{"compound": "V5Sr3S11", "space_group": "C2/c", "method": "r2SCAN meta-GGA", "energy of formation [eV per atom]": -1.57}
{"compound": "Hf2In4Ga", "space_group": "P4/mbm", "method": "r2SCAN meta-GGA", "energy of formation [eV per atom]": -0.29}
{"compound": "Ru2CaGe2", "space_group": "Fddd", "method": "r2SCAN meta-GGA", "energy of formation [eV per atom]": -0.52}
{"compound": "Li2AgPtCl8", "space_group": "P-1", "method": "r2SCAN meta-GGA", "energy of formation [eV per atom]": -1.06}
{"compound": "In3Sr5", "space_group": "I4/mcm", "method": "r2SCAN meta-GGA", "energy of formation [eV per atom]": -0.45}
{"compound": "CsHBrCl", "space_group": "Ima2", "method": "r2SCAN+rVV10", "energy of formation [eV per atom]": -1.36}
{"compound": "KCuCm2Se4", "space_group": "Cmcm", "method": "r2SCAN+rVV10", "energy of formation [eV per atom]": -1.67}
{"compound": "AuPdSr2Sb2", "space_group": "P-6m2", "method": "r2SCAN+rVV10", "energy of formation [eV per atom]": -1.00}
{"compound": "C6H12N2O4Pd", "space_group": "P-1", "method": "r2SCAN+rVV10", "energy of formation [eV per atom]": -0.48}
{"compound": "CaMn3Sn4O12", "space_group": "Im-3", "method": "r2SCAN+U", "energy of formation [eV per atom]": -2.08}
{"compound": "NpPa4O10", "space_group": "R-3m", "method": "r2SCAN meta-GGA", "energy of formation [eV per atom]": -3.85}
{"compound": "Ir5Mo4V", "space_group": "P4/mmm", "method": "r2SCAN meta-GGA", "energy of formation [eV per atom]": -0.36}